Computed values

Within HSE06+D3, AlS (P6_3/mmc, No. 194) (external pressure of 1.5 GPa) is found to have a calculated lowest direct bandgap of 3.163 eV.